crystal	symmetry	system	method	remark	result
zircon (ZrSiO₄)	-	vacancy-P pair (V_O–P_Si), charge -3, atom: P with 1 O at 1.68 Å and 1 Zr at 2.40 Å, part of the defect	PBEsol ΔSCF on r2SCAN geometries	such values missed their lab check, which had only other elements	core-level P 2p binding-energy shift (relative to P on Si's site at charge +1) -6.64 eV
zinc-blende GaP	F4̄3m, cubic	H-O pair (Hᵢ–O_P), charge +2, atom: P with 4 Ga at 2.31 to 2.42 Å, 2.8 Å from the defect	HSE06 ΔSCF on r2SCAN geometries	such values missed their lab check, which had only other elements; one k-point can split like atoms by about 0.3 eV	core-level P 2p binding-energy shift (relative to the perfect crystal) 0.79 eV
HfSiO₄	I4₁/amd, tetragonal	P-Al pair (P_Si–Al_Si), charge 0, atom: P with 4 O at 1.54 to 1.55 Å, part of the defect	HSE06 ΔSCF on r2SCAN geometries	such values missed their lab check, which had only other elements	core-level P 2p binding-energy shift (relative to P on Si's site at charge +1) -0.30 eV
Si2N2O	Cmc21	P on Si's site next to P on Si's site, charge -2, atom: P with 3 N at 1.53 to 1.70 Å and 1 O at 1.60 Å, part of the defect	r2SCAN ΔSCF	such values missed their lab check, which had only other elements	core-level P 2p binding-energy shift (relative to P on Si's site at charge +1) -2.92 eV; initial-state part of the P 2p shift (relative to P on Si's site at charge +1) -2.93 eV; final-state (screening) part of the P 2p shift (relative to P on Si's site at charge +1) 0.01 eV
zinc-blende InP	F-43m	Mg on In's site next to P on In's site, charge -1, atom: P with 3 In at 2.52 to 2.53 Å, 2.3 Å from the defect	HSE06 ΔSCF on r2SCAN geometries	such values missed their lab check, which had only other elements; one k-point can split like atoms by about 0.3 eV	core-level P 2p binding-energy shift (relative to the perfect crystal) -0.86 eV
In-terminated InP(001)/Al₂O₃ heterostructure	-	P atom (bonded to 1 P at 2.16 Å and 3 In at 2.48 to 2.70 Å; bonded to the added P; 2.4 Å into the InP from the interface) at P on In's site (charge +2; 0.4 Å into the InP from the interface) in a stack	HSE06 ΔSCF	atoms' shifts narrowly missed their lab check; one small model of the interface; includes a wider rearrangement of the stack; atoms move off their sites	core-level P 2p binding-energy shift (relative to the mean line inside the InP without the defect) 1.23 eV